Simulation summary

[PBEsol] Al1 Au2 Cu1 Te4 in I-42m, substitutional Ag on the Cu site, 1 of 4 replaced: substitution energy E_sub = 0.20 eV
[r²SCAN] Au8 Rh1 in I4/mmm: density = 18.08 g cm⁻³, mean nearest-neighbour distance = 2.848 Å, length of lattice vector a = 8.648 Å, lattice parameter c = 4.122 Å, Au–neighbour distance averaged over the 12 closest atoms = 2.896 Å